Simulation summary

Crystal, System, Method, Remark, C_Q (e²qQ/h) of ¹⁷O [MHz]
amorphous InGaZnO4 of low density (5.24 g/cm³), "O atom (bonded to 2 In and 1 Ga; to 3 In and 1 Ga without the defect; 1.62 Å from the defect) at an O vacancy holding two H (charge +2; as one H on metal and a hydroxyl; the missing O was bonded to 2 Ga and 1 Zn; nearest metals Ga at 1.9 Å, Ga at 1.9 Å, Zn at 2.6 Å, In at 3.6 Å and Ga at 3.8 Å)", LAK on r²SCAN geometries, such values missed their lab check; a learned potential made the glass, -2.04